[SCAN] ScMoGa2 (space group Pmm2), -1% biaxial strain in the (001) plane: density of electronic states g(E) within roughly 0.2 eV on either side of the Fermi level = 0.611 states/eV per atom, average band velocity magnitude at E_F = 3.391 10⁵ m/s, strain energy = 2.449 meV per atom, average in-plane stress (tensile positive) = -2.094 GPa
[DFT-PBEsol] Ni2InSb (space group Immm): density of electronic states g(E) within roughly 0.2 eV on either side of the Fermi level = 0.560 states/eV per atom, average band velocity magnitude at E_F = 4.777 10⁵ m/s
[DFT (LDA)] C1 Ge2 Sn3 (space group P3m1) (remark: doubtful): density of electronic states g(E) within roughly 0.2 eV on either side of the Fermi level = 0.111 states/eV per atom
[DFT (r2SCAN)] C2 Cd2 Co3 Ni3 (space group P4mm): density of electronic states g(E) within roughly 0.2 eV on either side of the Fermi level = 0.554 states/eV per atom, degree of spin polarisation around E_F = -35.39 %, largest on-site spin moment = 1.557 Bohr magnetons
[DFT-PBEsol] B2 CuZr, -0.5% uniaxial strain parallel to [110]: density of electronic states g(E) within roughly 0.2 eV on either side of the Fermi level = 1.362 states/eV per atom, average band velocity magnitude at E_F = 2.973 10⁵ m/s, strain energy = 0.131 meV per atom, tension-positive uniaxial stress = -0.368 GPa
[LAK] Co2RuSi (space group Fm-3m): density of electronic states g(E) within roughly 0.2 eV on either side of the Fermi level = 0.416 states/eV per atom, average band velocity magnitude at E_F = 5.718 10⁵ m/s, degree of spin polarisation around E_F = -18.63 %, largest on-site spin moment = 1.898 Bohr magnetons
[revPBE] Ir4 Ta1 Ti1 (space group F4̄3m): density of electronic states g(E) within roughly 0.2 eV on either side of the Fermi level = 1.296 states/eV per atom
[DFT-PBE] ordered Sn₀.₆Ge₀.₃Si₀.₁ (space group R3m), under biaxial strain of +0.8% in the (0001) plane: density of electronic states g(E) within roughly 0.2 eV on either side of the Fermi level = 0.149 states/eV per atom, strain energy = 0.969 meV per atom, average in-plane stress (tensile positive) = 0.704 GPa